| Formula | Symmetry | System | Method | Remark | Result |
|---|---|---|---|---|---|
| trigonal ordered MoS₁.₇₅Se₀.₂₅ | P3m1, trigonal | biaxially strained by -0.5% in the (0001) plane | optB88-vdW | - | hole effective mass (harmonic mean over directions) 0.998 m₀ |
| orthorhombic bismuth(III) oxyiodide | Pnma, orthorhombic | - | PBEsol+D3 | - | hole effective mass (harmonic mean over directions) 0.864 m₀ |
| ordered In₀.₅Ga₀.₅Se | - | freestanding sheet | rSCAN | doubtful | hole effective mass (harmonic mean over directions) 2.704 m₀ |
| monoclinic ordered MgS₀.₅Se₀.₅ | Cm, monoclinic | - | DFT (PBEsol) | - | hole effective mass (harmonic mean over directions) 0.679 m₀ |
| orthorhombic WSnO₅ | Pmn2₁, orthorhombic | - | DFT (PBE) | doubtful | hole effective mass (harmonic mean over directions) 2.306 m₀ |
| rhombohedral NbTaLi₂O₆ | R3̄, rhombohedral | +1% [112̄0] uniaxial strain | DFT (PBEsol) | doubtful | hole effective mass (harmonic mean over directions) 1.696 m₀ |
| trigonal Pt₂Sn₂S₇Se | P3m1, trigonal | biaxially strained by -1.5% in the (0001) plane | PBE+D3(BJ) | - | hole effective mass (harmonic mean over directions) 0.680 m₀; strain energy 5.213 meV atom⁻¹; mean in-plane stress σ_∥ (positive = tensile) -2.752 GPa |
| tetragonal Zr₂CaBaO₆ | P4/mmm, tetragonal | - | LAK | doubtful | hole effective mass (harmonic mean over directions) 1.349 m₀ |
| B4 magnesium monoxide | - | - | PBEsol+D3 | - | hole effective mass (harmonic mean over directions) 0.823 m₀ |
| rhombohedral AlGaO₃ | R3m, rhombohedral | under biaxial strain of +2% in the (0001) plane, other dimensions fixed | TPSS | - | hole effective mass (harmonic mean over directions) 0.697 m₀; strain energy 12.43 meV atom⁻¹; mean in-plane stress σ_∥ (positive = tensile) 10.27 GPa |
| orthorhombic Ge₂N₂O | Imm2, orthorhombic | - | DFT (PBE) | - | hole effective mass (harmonic mean over directions) 1.375 m₀ |
| rhombohedral GaScO₃ | R32, rhombohedral | pressurized to 4 GPa | PBEsol+D3(BJ) | doubtful | hole effective mass (harmonic mean over directions) 2.416 m₀ |
| rhombohedral AlY₂ScO₆ | R3, rhombohedral | - | DFT (PBEsol) | - | hole effective mass (harmonic mean over directions) 1.706 m₀ |
| tetragonal Zr₂SrPbO₆ | I4̄2m, tetragonal | - | DFT (PBE) | doubtful | hole effective mass (harmonic mean over directions) 1.907 m₀ |
| monoclinic GeSi₂N₄ | Pm, monoclinic | ε = +1.6% along [001], all other strain components zero | GFN1-xTB (tight binding) | - | hole effective mass (harmonic mean over directions) 2.027 m₀; strain energy 2.556 meV atom⁻¹; uniaxial stress (+ tensile, − compressive) 4.311 GPa |
| orthorhombic Ga₂La₃Lu₃O₁₀ | Fmm2, orthorhombic | - | DFT (PBEsol) | - | hole effective mass (harmonic mean over directions) 0.965 m₀ |